DFT results

Calculations on the initial uptake of tetrakis(tert-butoxo)hafnium with no inhibitor on bare Cu(111) against ZrO2(-111) (monoclinic, hydroxylated, 4.5 bridging OH per nm²) (precursor at 10 Pa) with transition-state theory on rev-vdW-DF2//r2SCAN+rVV10 (no better than guessing on published processes) (remark: this method missed its lab check on sticking probabilities; first steps on ideal surfaces, not a film's selectivity; this approach missed its lab check on selectivity) yield a log10 of the Cu(111)/ZrO2 uptake rate ratio at 150 °C of -5.1.